DFT results

ScGe2SbTe5 in P3m1, substitutional Ti impurity at the Sc site (Ti_{Sc}), 1/4 substitution; PBE0; calculated electronic gap between occupied and empty levels 0.000 eV; net spin magnetisation per cell 1 μB; largest single-site spin moment (m_max) 0.950 μB
wolframite-type MnMoO4 in P2/c; DFT-PBEsol (remark: not the ground state); calculated electronic gap between occupied and empty levels 0.000 eV
GeSi11 in P3m1, neutral Ge-site vacancy (V_{Ge}), 48-atom host supercell; revTPSS; calculated electronic gap between occupied and empty levels 0.000 eV
Sr2CN2Cl2 in C2/m, substitutional S impurity at the N site (S_{N}), 12.5% S doping; PBE0@PBE; calculated electronic gap between occupied and empty levels 2.798 eV; net spin magnetisation per cell 1 μB; largest single-site spin moment (m_max) 0.130 μB
GaAl5P4Sb2 in P1, neutral Al antisite on the Sb site (Al_{Sb}) (next to 3 Al and 1 Ga), 24-atom host supercell; DFT (LDA); calculated electronic gap between occupied and empty levels 0.000 eV
Mg2GaVP4 in I-4, neutral vanadium antisite on the Mg site (site 1 of 2), 32-atom host supercell; HSEsol; calculated electronic gap between occupied and empty levels 0.000 eV; net spin magnetisation per cell 3 μB; largest single-site spin moment (m_max) 1.662 μB
In3As2Sb in P3m1, substitutional Sn impurity at the Sb site (Sn_{Sb}), 1/4 substitution; DFT-HSE06; calculated electronic gap between occupied and empty levels 0.000 eV
YPtSb in F-43m, Sn substituting for Sb, 1 in 8; DFT (LDA); calculated electronic gap between occupied and empty levels 0.000 eV
stannite Cu2HgGeS4 in I-42m, Ga substituting for Hg, 1 in 4; AM05; calculated electronic gap between occupied and empty levels 0.000 eV
AlVSe4 in I-4, Mo substituting for V, 1 in 5; DFT-PBE (remark: doubtful: the moment doesn't fit the electron count, so bands are partly filled on this k-mesh); calculated electronic gap between occupied and empty levels 0.000 eV
SnSi2CGe2 in P3m1, -2% biaxial strain in the (0001) plane, indexed on the ordered cell; DFT-r2SCAN; calculated electronic gap between occupied and empty levels 0.000 eV
SiGe3N4O2 in P1, neutral N vacancy (site 1 of 4), 30-atom cell; DFT-r2SCAN (remark: doubtful); calculated electronic gap between occupied and empty levels 0.880 eV
ZrSnS4 in P2/m, substitutional P impurity at the S site (P_{S}) (next to 2 Sn and 1 Zr), 12.5% P doping; vdW-DF-C09; calculated electronic gap between occupied and empty levels 0.000 eV
Li4H8O4Br3Cl in Pm, Ni substituting for Li (site 3 of 3), 25% Ni; DFT-PBEsol; calculated electronic gap between occupied and empty levels 0.000 eV
ordered GaSe0.75S0.25 in P3m1, neutral S-site vacancy (V_{S}), 32-atom host supercell; HSE06@PBE; calculated electronic gap between occupied and empty levels 0.717 eV
In5AlN6 in R3, substitutional O impurity at the N site (O_{N}) (site 4 of 4), 16.7% O doping; RPBE; calculated electronic gap between occupied and empty levels 0.000 eV
MoSSe in P-6m2, neutral Mo-site vacancy (V_{Mo}) (next to 6 S), 24-atom host supercell; revPBE (remark: doubtful: the moment doesn't fit the electron count, so bands are partly filled on this k-mesh); calculated electronic gap between occupied and empty levels 0.000 eV
Zr3Si3N8 in R3, neutral Si-site vacancy (V_{Si}), 28-atom host supercell; HSE06@PBE; calculated electronic gap between occupied and empty levels 1.642 eV
ordered GeS0.25Te0.75 in Cm, neutral S-site vacancy (V_{S}), 32-atom host supercell; HSEsol; calculated electronic gap between occupied and empty levels 0.094 eV
In3Ga2AlAs6 in P3m1, substitutional Sn impurity at the As site (Sn_{As}) (site 6 of 6), 1/18 substitution; DFT (LDA); calculated electronic gap between occupied and empty levels 0.000 eV
In2Ga4P5As in Pm, substitutional Ge impurity at the P site (Ge_{P}) (site 4 of 5), 20% Ge doping; DFT-PBEsol; calculated electronic gap between occupied and empty levels 0.000 eV
ordered Ga0.4Al0.6Sb in Cm, substitutional Si impurity at the Ga site (Si_{Ga}) (site 1 of 2), 1/6 substitution; DFT-PBEsol; calculated electronic gap between occupied and empty levels 0.000 eV
In3GaTe2Se2 in P3m1; DFT (LDA); calculated electronic gap between occupied and empty levels 0.087 eV
Ge2SiN4 in Cc, neutral Si-site vacancy (V_{Si}), 28-atom host supercell; mBJ; calculated electronic gap between occupied and empty levels 1.911 eV
Pb3SSeTe in P3m1, substitutional Ga impurity at the Pb site (Ga_{Pb}) (next to 3 S and 3 Te), 1/12 substitution; DFT-PBEsol; calculated electronic gap between occupied and empty levels 0.000 eV
BiSbSeTe2 in C2/m, Br substituting for Te (next to 1 Bi and 2 Sb), 25% Br; r2SCAN+D3(BJ); calculated electronic gap between occupied and empty levels 0.000 eV
Cd2GaTaP4 in Pmm2, substitutional Ge impurity at the Ga site (Ge_{Ga}), 1/4 substitution; DFT (LDA) (remark: doubtful: the moment doesn't fit the electron count, so bands are partly filled on this k-mesh); calculated electronic gap between occupied and empty levels 0.000 eV
WMoS4 in P-3m1, neutral W vacancy, 48-atom cell; rev-vdW-DF2; calculated electronic gap between occupied and empty levels 0.000 eV
Pb2ZrTiO6 in P4mm, substitutional F impurity at the O site (F_{O}) (next to 1 Zr), 1/24 substitution; r2SCAN0; calculated electronic gap between occupied and empty levels 1.472 eV
wurtzite InN in P63mc, O substituting for N, 1 in 18; PBEsol+D3; calculated electronic gap between occupied and empty levels 0.000 eV
In2AlP2As in P3m1, substitutional Ge impurity at the As site (Ge_{As}), 1/4 substitution; DFT-PBE (remark: doubtful: the moment doesn't fit the electron count, so bands are partly filled on this k-mesh); calculated electronic gap between occupied and empty levels 0.000 eV; calculated width of the largest electronic gap close to E_F 0.208 eV
Al2NP in R3m, substitutional Si impurity at the P site (Si_{P}), 1/7 substitution; r2SCAN+D3(BJ); calculated electronic gap between occupied and empty levels 0.000 eV